Calculated properties

compound & symmetry & system & method & remark & result \\
\hline
melilite-type CuBa$_2$Ge$_2$O$_7$ & - & - & DFT (PBEsol) & doubtful: the gap is so narrow that the bands may be inverted & CBM effective mass 1.33 m₀ \\
Mo$_3$Si$_5$C$_8$ & P3m1, no. 156 & - & hybrid DFT (HSE06) & - & calculated bandgap energy 0.0 eV \\
iron indium nitride Fe$_6$In$_2$N & Fm$\bar{3}$m, no. 225 & - & hybrid DFT (HSE06) & - & spin polarization ratio near the Fermi energy 2.49 %; maximum atom-resolved spin moment 2.843 Bohr magnetons \\
La$_2$Mg$_2$Sb$_2$N & I4/mmm, no. 139 & - & hybrid DFT (HSE06) & - & bulk modulus B 64 GPa \\
Co$_4$AsP$_3$S$_4$ & Cm, no. 8 & - & DFT (PBEsol) & - & volume per atom 13 A^3/atom \\
lithium zirconium cobalt silicide LiZrCoSi & F$\bar{4}$3m, no. 216 & on the lattice of LiZrIrSi & hybrid DFT (HSE06) & - & c$_{44}$ 61.21 GPa; maximum atom-resolved spin moment 0.000 Bohr magnetons; ν$_{VRH}$ 0.225; polycrystalline longitudinal sound velocity 5.644 km/s; transverse sound velocity v$_t$ of the polycrystalline aggregate 3.361 km/s; Debye temperature derived from elastic moduli 453.1 K \\
Ti-Co-Al compound Ti$_3$Co$_5$Al$_4$ & Pmm2, no. 25 & +4.5% biaxial strain in the (010) plane & DFT (PBEsol) & - & lattice parameter a 2.988 angstrom; cell parameter along the b axis 3.922 angstrom; lattice parameter c 13.66 angstrom; density ρ 5.666 g/cm^3; ⟨d$_{NN}$⟩ 2.503 angstrom; shortest Al–X distance (X in the first shell) 2.465 angstrom \\
villiaumite (sodium fluoride) & - & +0.8% biaxial strain in the (001) plane & DFT (PBEsol) & - & harmonic average of the effective mass of holes over crystal directions 2.358 m₀; E$_{strain}$ 0.288 meV per atom; half-trace of the in-plane stress tensor (compression negative) 0.890 GPa \\